Simulation summary

At the r2SCAN+rVV10 level, the reaction Si-O + HBr → Si-Br + H-O of one molecule with one Si-O bond in bridged organosilica glass (SiCOH) with 25% CH2 and 75% O bridges (simulated as Si32C16O48H32) (at one 1.64 Å bond picked for a low transition state, with the attacked Si bonded to 3 O and 1 C, and the leaving O to 2 Si at an angle of 135° to the bond) (remark: the glass is a bond-switching model; rough, as the saddle's unstable mode wasn't resolved) shows a zero-point correction to the transition-state energy (relative to the free gas and the empty glass) of 0.12 eV.

At the LC-ωPBE-D3(BJ)/SMD//B3LYP-D4 level, the aqueous cleavage of the Si-Ge bond of Si(OSiH3)3-GeH3 (a cluster model of SiGe under its native oxide) by F⁻ (3 further explicit waters, etchant at 1 mol/L, associative path) (remark: this method missed its lab check; rough, as its top isn't a saddle; ωB97M-V's barriers for Ge and SiGe are far above those from measured etch rates) shows a Gibbs energy barrier at 25 °C (largest rise from the reactants or any minimum reached first) of 69.8 kJ/mol and a log10 of the Eyring rate per bond in s⁻¹ (25 °C, 1 mol/L of etchant) of 0.6.